Simulation summary

At the HSE06 at r2SCAN's lattice level, C on Si's site next to O on C's site in 3C-SiC (F-43m) (3C polytype, charge +2, C3v symmetry) shows a mean separation of the defect's carbon atom from 3 neighbouring carbon atoms of 1.520 angstrom and an average O–Si bond length over 3 bonds to the defect O of 1.842 angstrom.